Computed values

At the RPBE level, a neutral nitrogen vacancy (VN) (next to 3 Si) in Ge3Si3N8 in P-6 (28-atom cell) (remark: doubtful) shows a net spin moment of the cell of 1 μB.

According to TPSS, Au substituting for Cd in defect chalcopyrite CdGa2Se4 in I-4 (1 in 5) (remark: doubtful: the moment doesn't fit the electron count, so bands are partly filled on this k-mesh) has a net spin moment of the cell of 0.552 μB and a largest spin moment on one atom of 0.115 μB.

At the B3LYP level, neutral interstitial boron (B_i) in antifluorite Mg2Ge (24-atom cell) (remark: doubtful) shows a net spin moment of the cell of 0.000 μB and a largest spin moment on one atom of 0.000 μB.

At the GGA-PBE level, an arsenic substitutional on sulfur (AsS) (7-fold site) in Cs2S3 in Cmc2_1 (16.7% As) shows a net spin moment of the cell of 1 μB and a largest spin moment on one atom of 0.261 μB.

According to GGA-PBE, a cadmium substitutional on tin (CdSn) in Ba2Sn in Pnma (1 in 8) has a net spin moment of the cell of 0.000 μB and a largest spin moment on one atom of 0.000 μB.

At the optB88-vdW level, P substituting for O in scheelite SrWO4 in I41/a (1 in 16) shows a net spin moment of the cell of 1 μB and a largest spin moment on one atom of 0.311 μB.

At the GGA-PBEsol level, a nitrogen substitutional on oxygen (NO) in alpha-quartz SiO2 in P3_221 (16.7% N) shows a net spin moment of the cell of 1 μB.

At the GGA-PBE level, a neutral germanium vacancy (VGe) in wurtzite SiGe (48-atom cell) (remark: doubtful) shows a net spin moment of the cell of 0.235 μB and a largest spin moment on one atom of 0.015 μB.